Calculated properties

| compound | system | functional | cobalt–oxygen distance (centre to ligand) [Å] | cobalt–carbon distance (centre to ligand) [Å] | bond angle ∠(C–Co–O) [°] | O–Co–O angle [°] |
|---|---|---|---|---|---|---|
| gaseous Co(acac)(CO)⁺ | quartet, cation of: (acetylacetonato)(carbonyl)cobalt | ωB97X-D3(BJ) | 1.845 | 2.065 | 126 | 100 |